When Ag2Co2AlGaO6 [Pmm2] is calculated with CHGNet 0.3.0 (machine-learned potential) (remark: not the ground state; doubtful: it relaxed to a cell whose proportions differ from the given one's by over 8%), the average volume per atom is 12.1 Å^3/atom.

When the S_Se⁰ defect (site 3 of 3) in GaIn3SSe3 [P3m1] (simulation box of 32 atoms) is calculated with HSE06@PBE, the calculated widest gap in the density of states around EF is 1.159 eV and the calculated energy gap between occupied and unoccupied states is 1.159 eV.

We ran PBE+rVV10L on SeTeW [P6_3mc] and found that its calculated energy gap is 0.68 eV.

We ran DFT (PBEsol) on the O_i⁰ defect in Ca3OSi [Imma] (simulation box of 30 atoms) and found that its largest host-atom relaxation distance is 0.615 Å.